Calculated properties

Task: estimate the r²SCAN result for F-43m ZnTe with [I_Te] = 1.1×10²¹ cm⁻³ (6.25% of Te sites) (periodically arranged neutral dopants, cell fixed to the undoped r2SCAN+rVV10 one) (remark: not checked against measurements; rough, as the carriers share unlike valleys).
Answer: mean linear strain ε_lin if the fixed-cell constraint were released 0.580 %, linear lattice dilation per unit dopant density 5.22 Å3 and calculated shift in band-gap energy when only the dopants' lattice strain is included -0.089 eV

Task: estimate the r²SCAN result for Zn2SnO4 (P4122):Mo_Sn 12.5%, 1.5×10²¹ cm⁻³ (periodically repeated neutral dopants, lattice constants fixed at the undoped r2SCAN values) (remark: not checked against measurements).
Answer: mean linear strain ε_lin if the fixed-cell constraint were released -0.085 %, strain along the c axis if the cell were allowed to relax 0.149 %, strain ⊥ c expected on cell optimisation -0.202 %, linear lattice dilation per unit dopant density -0.55 Å3 and calculated shift in band-gap energy when only the dopants' lattice strain is included 0.003 eV

Q: What does r²SCAN give for InAs (space group F-43m) doped with 2.8×10²⁰ cm⁻³ Tl occupying 1.56% of the In sublattice (periodically arranged neutral dopants, cell fixed to the undoped r2SCAN+rVV10 one) (remark: not checked against measurements)?
A: The mean linear strain ε_lin if the fixed-cell constraint were released is 0.038 %, the linear lattice dilation per unit dopant density is 1.36 Å3 and the calculated shift in band-gap energy when only the dopants' lattice strain is included is -0.006 eV.

Q: What does r²SCAN give for GaAs (space group F-43m) doped with 3.4×10²⁰ cm⁻³ Hg occupying 1.56% of the Ga sublattice (periodically repeated neutral dopants, lattice constants fixed at the undoped r2SCAN values)?
A: The mean linear strain ε_lin if the fixed-cell constraint were released is 0.110 % and the linear lattice dilation per unit dopant density is 3.22 Å3.

Task: estimate the r²SCAN result for InAlP2 (P-4m2) containing 1.4×10²¹ Sn atoms/cm³ in place of 12.5% of the Al atoms (ordered alloy phase, periodic dopants in the neutral charge state, lattice vectors of the r2SCAN-relaxed undoped host) (remark: not checked against measurements).
Answer: mean linear strain ε_lin if the fixed-cell constraint were released 0.715 %, strain along the c axis if the cell were allowed to relax 0.441 %, strain ⊥ c expected on cell optimisation 0.852 %, linear lattice dilation per unit dopant density 5.25 Å3 and calculated shift in band-gap energy when only the dopants' lattice strain is included 0.051 eV

Q: What does r²SCAN give for F-43m BAs with [Cd_B] = 1.1×10²¹ cm⁻³ (3.12% of B sites) (periodically repeated neutral dopants, lattice constants fixed at the undoped r2SCAN values) (remark: not checked against measurements)?
A: The mean linear strain ε_lin if the fixed-cell constraint were released is 0.852 %, the linear lattice dilation per unit dopant density is 7.47 Å3 and the calculated shift in band-gap energy when only the dopants' lattice strain is included is 0.027 eV.